Calculated properties

Q: What does PBEsol on HSE06 geometries give for a complex of a Ga-site vacancy and substitutional F on the N site (VGa–FN) in gallium nitride (charge 0, spin 1/2, about C1 symmetry, nucleus: Ga with 4 N at 1.92 to 1.96 Å, 1.92 Å from the atom with the most spin) (remark: the isotropic part lacks core polarization)?
A: The isotropic hf interaction constant a of ⁶⁹Ga is -75.3 MHz and the ⁶⁹Ga anisotropic hyperfine parameter b (A∥ = a + 2b) is 1.35 MHz.

Q: What does PBEsol on HSE06 geometries give for substitutional Cr on the Ga site (CrGa) in β-gallium oxide (charge +1, spin 1, on the Ga site with 6 O at a mean 2.00 Å, about Cs symmetry, nucleus: Ga with 6 O at 1.93 to 2.10 Å, 3.06 Å from the atom with the most spin, mean of 2 alike) (remark: the isotropic part lacks core polarization)?
A: The isotropic hf interaction constant a of ⁶⁹Ga is 54.2 MHz and the ⁶⁹Ga anisotropic hyperfine parameter b (A∥ = a + 2b) is 1.61 MHz.